[DFT (PBE)] LaRhGa3 (I4mm): cell volume per atom = 20.3 Å³/atom